Calculated properties

At the MACE-MPA-0 (machine-learned potential) level, the titanium molybdenum vanadium oxide TiMoVO6 (P4_2nm) (remark: doubtful: it relaxed to a cell whose proportions differ from the given one's by over 8%) shows a lowest optical phonon at the zone centre (negative if imaginary) of 62.49 cm⁻¹.

According to PBEsol+DMFT, the hafnium zirconium chromium nitride HfZr2Cr2N5 (C2/m) has a theoretical band gap of 0.00 eV.